Computed values

PBEsol gives PaYO4 (I41/amd, No. 141) a static dielectric constant of 22.

PBE gives MgZnO2 (R-3m) (+3% uniaxial strain along [0001]) a static dielectric constant of 21.

PBEsol predicts that BVO4 (I-4, No. 82) (+0.8% uniaxial strain along [110]) has a static dielectric constant of 7.

AM05 gives Al3As2Sb (I-4m2, No. 119) (remark: doubtful) a static dielectric constant of 12.

PBEsol predicts that LuYO3 (P3m1, No. 156) (+0.8% uniaxial strain along [0001]) has a static dielectric constant of 19.

PBEsol gives w-BN (P63mc, No. 186) a static dielectric constant of 7. Measurements on BN (phase not stated) find a static permittivity of 7.1 (298 K, from infrared measurement).

PBEsol gives TiO2 (Pnma) a static dielectric constant of 13. In experiments on TiO2 (rutile, P42/mnm), the static permittivity is 100 (ceramic).

PBEsol gives NbCoSn (F-43m) (-0.75% biaxial strain in the (001) plane) (remark: doubtful) a static dielectric constant of 35.

PBEsol predicts that Al3PAs2 (P3m1, No. 156) has a static dielectric constant of 11.

PBEsol predicts that t-HfO2 (at 20 GPa) has a static dielectric constant of 24. As measured, HfO2 (phase not stated) at ambient pressure has a static permittivity of 25 (bulk value).

PBEsol gives MgZnTe2 (P-4m2) (+3% biaxial strain in the (001) plane, other dimensions held) (remark: doubtful) a static dielectric constant of 10.

r²SCAN+D3(BJ)-ATM predicts that MoWS4 (P-6m2, No. 187) has a static dielectric constant of 11.

PBEsol gives tetragonal perovskite TiPbO3 (at 5 GPa) a static dielectric constant of 254. In experiments on TiPbO3 (P4mm) at ambient pressure, the static permittivity is 190 (ceramic, bulk).

r2SCAN gives MgBr2 (P42/mnm) a static dielectric constant of 9.

PBEsol predicts that alpha-Si3N4 (P31c) (-2.4% biaxial strain in the (0001) plane, other dimensions held) has a static dielectric constant of 8. In experiments on unstrained Si3N4 (α, P31c), the static permittivity is 7.68 (CVD, at 35 GHz, density 3.15 g/cm3).

PBEsol predicts that w-AlN (-1.2% uniaxial strain along [0001]) has a static dielectric constant of 9. Experimentally, unstrained AlN (wurtzite, P63mc) has a static permittivity of 8.5 (300 K).

PBEsol gives NaCs2F3 (P-3m1, No. 164) a static dielectric constant of 11.

PBE gives HfSiO4 (Cmmm) (-2.4% biaxial strain in the (100) plane) a static dielectric constant of 20. Experimentally, unstrained HfSiO4 (amorphous) has a static permittivity of 15.

PBEsol gives cubic SrF2 (Fm-3m) a static dielectric constant of 7. Measurements on it find a static permittivity of 6.5 (300 K, 500 Hz to 100 GHz).

PBE predicts that Cu3CsS2 (P-3m1, No. 164) has a static dielectric constant of 7.

PBEsol gives ZB InP (remark: doubtful) a static dielectric constant of 15. As measured, it has a static permittivity of 12.4 (cubic).

PBE+D3(BJ) predicts that WAu2S4 (P-42m, No. 111) (+3% uniaxial strain along [110]) (remark: doubtful) has a static dielectric constant of 8.

PBEsol predicts that tetragonal HgAg2I4 (+2.4% biaxial strain in the (001) plane) (remark: doubtful) has a static dielectric constant of 9.

PBE predicts that SnHfO4 (Cmmm, No. 65) (+3% uniaxial strain along [100]) (remark: doubtful) has a static dielectric constant of 20.